| formula | case | method | remark | result |
|---|---|---|---|---|
| In_Al near the a-Al$_{2}$O$_{3}$/a-In$_{3}$GaZn$_{2}$O$_{8}$ interface | 0.3 Å into the amorphous Al2O3 from interface 1, at a site bonded to 4 O | HISS | one site in one model; a charge may be bound only by the small cell; the same calculation in HSE06 missed its lab check | (+1/0) charge transition level above the VBM of amorphous In$_{3}$GaZn$_{2}$O$_{8}$ 1.34 eV |
| defect complex of C_O and H near the interface of amorphous HfO$_{2}$ on amorphous In$_{3}$GaZn$_{2}$O$_{8}$ | 2.5 Å into the amorphous In3GaZn2O8 from interface 1 | r²SCAN | one site in one model; one charge is only metastable; the glass itself may hold the carrier; the passivant doesn't stay bonded at the defect; includes a wider rearrangement of the stack; its depth differs with its charge; the same calculation in HSE06 missed its lab check | (+7/+5) charge transition level above the VBM of amorphous In$_{3}$GaZn$_{2}$O$_{8}$ 1.33 eV; (+5/+3) charge transition level above the VBM of amorphous In$_{3}$GaZn$_{2}$O$_{8}$ 1.50 eV; (+4/+3) charge transition level above the VBM of amorphous In$_{3}$GaZn$_{2}$O$_{8}$ -0.43 eV; (+3/-1) charge transition level above the VBM of amorphous In$_{3}$GaZn$_{2}$O$_{8}$ 1.68 eV |